Simulation summary

PBEsol predicts that MgPt2Si2 [C2/m] has a lowest optical-branch frequency at the BZ center (negative for an imaginary mode) of 99.52 cm^-1.
PBEsol gives BaPtCu [P-6m2] (cell parameters taken from BaPtZn) an intrinsic resistivity at 300 K of 13 μΩ·cm.